Calculated properties

PtTe (platinum telluride), (101) slab, roughly 14 Å in thickness, outermost Te sites occupied by Se / hybrid DFT (HSE06) / ionization energy 5.51 eV
NbSn3S7Se [P3m1, #156], Bi_Sn defect (site 3 of 3), site fraction 1/9 / rVV10 / substitution energy 1.10 eV
Co2NiSi3 (cobalt nickel silicide), (11-20) slab, slab thickness ca. 8 Å, Miller indices {110} in the underlying cubic lattice, Mn substitution at the outermost Co positions / DFT-PBEsol / work function 4.84 eV
Bi2O2Se [I4/mmm, #139], Ga_Bi defect, 10% Ga doping / hybrid DFT (HSE06) / lattice constant a 3.864 Å / lattice constant c 12.30 Å / mean distance from the doped site to its 4 nearest neighbours 1.891 Å / change in volume per atom -0.126 %